{"formula": "Al2CuTi", "sg": "P4/mmm", "xc": "linear response in PBEsol", "electron-phonon coupling strength": 0.22}
{"formula": "HgCsSb", "sg": "P6_3/mmc", "xc": "optB86b-vdW", "density [g/cm^3]": 6.32, "ΔE vs. competing phases [meV/atom]": -41, "electronic DOS g(E_F) [per eV per atom]": 0.04}
{"formula": "MgAuAl", "sg": "Pnma", "xc": "PBE", "magnetic moment per atom [μB per atom]": 0.00}
{"formula": "AlLuCO", "sg": "P3m1", "case": "temperature: 300", "xc": "r2SCAN", "r2SCAN Boltzmann-transport lattice thermal conductivity κ_l along the best-conducting direction at 300 K [W m⁻¹ K⁻¹]": 24.98, "minimum over directions of the lattice thermal conductivity κ_l at 300 K from r2SCAN Boltzmann transport [W m⁻¹ K⁻¹]": 20.40, "κ_ph anisotropy ratio (max/min, 300 K, r2SCAN-BTE)": 1.22, "lattice contribution to the thermal conductivity at 300 K (directional average, single isotope per element, r2SCAN + BTE) [W m⁻¹ K⁻¹]": 23.47, "mean relative spectral width of the phonon modes at 300 K from Boltzmann transport theory at the r²SCAN level [%]": 1.0, "relative coherence contribution to the lattice thermal conductivity at 300 K (BTE, r2SCAN) [%]": 0.0}
{"formula": "ZrLiCl3", "sg": "P-6", "xc": "r2SCAN+D4", "density [g/cm^3]": 3.19, "ΔE vs. competing phases [meV/atom]": 230}
{"formula": "Sn2Na2O3", "sg": "I2_13", "xc": "HSE06", "theoretical band gap E_g [eV]": 0.69}
{"formula": "ScRbS2", "sg": "R-3m", "xc": "r2SCAN", "low-frequency dielectric constant": 13.1}
{"formula": "Na2BeCl4 (sodium tetrachloroberyllate)", "sg": "Pna2_1", "xc": "r2SCAN", "theoretical minimum direct band gap [eV]": 5.80}
{"formula": "NbTaSe2Cl2", "sg": "P3m1", "xc": "optB86b-vdW", "formation enthalpy [eV atom⁻¹]": -1.16}
{"formula": "BeTaB", "sg": "P-6m2", "xc": "PBEsol", "density [g/cm^3]": 11.38, "electronic DOS g(E_F) [per eV per atom]": 0.06}
{"formula": "KLaHf2O6", "sg": "Cm", "xc": "r2SCAN", "formation enthalpy [eV atom⁻¹]": -3.53}
{"formula": "Nb2O3Br4", "sg": "C2", "xc": "r2SCAN+rVV10", "cell volume per atom [Å3/atom]": 24.0}
{"formula": "AuKS", "sg": "Cmcm", "xc": "r2SCAN+rVV10 with independent particles and HSE06's gap, at long wavelengths", "Δn(ω→0) in the IPA": 0.400, "index of refraction n(λ → ∞) at the independent-particle level": 2.21}
{"formula": "PtSrGe", "sg": "Pnma", "case": "compare: structure", "xc": "LDA against the same structure", "E − E_ref (LDA, ref: lower-energy structure in the trial report) [meV/atom]": 66}
{"formula": "SnCaSr", "sg": "Pnma", "case": "temperature: 600, doping: 18", "xc": "r2SCAN", "Fermi surface complexity factor at an electron concentration of 10¹⁸ cm⁻³ and 600 K": 1.8, "ratio of the maximum n-type power factor along the best axis to the worst-axis power factor at the same carrier concentration and 600 K": 1.7, "N_v*K* (p = 10¹⁸ cm⁻³, T = 600 K)": 1.2, "best-to-worst-axis S²σ ratio at 600 K, at the hole concentration that maximizes the best-axis S²σ": 9.2, "two-signed thermoelectric power at T = 600 K [μV K⁻¹]": 0}
{"formula": "SrAl4", "sg": "I4/mmm", "xc": "r2SCAN, for the best-conducting or the mean polarisation", "energy of the lowest-lying plasmon mode for the most conducting or the mean polarization [eV]": 12.86}